First-principles data

| formula | symmetry | case | theory | result |
|---|---|---|---|---|
| Sr2PdCu | R3m | -3% biaxial strain in the (11-20) plane, other dimensions held | mBEEF | density of electronic states g(E) within roughly 0.2 eV on either side of the Fermi level 0.645 states/eV per atom; avg. Fermi velocity vF 4.791 10⁵ m/s |
| Au2B2CLa | I4/mmm | - | LDA | density of electronic states g(E) within roughly 0.2 eV on either side of the Fermi level 0.290 states/eV per atom |
| SnP3 | Pmm2 | on the lattice of SnAs3 | WC | density of electronic states g(E) within roughly 0.2 eV on either side of the Fermi level 0.432 states/eV per atom |
| TaVSn | Imma | - | LDA | density of electronic states g(E) within roughly 0.2 eV on either side of the Fermi level 0.758 states/eV per atom |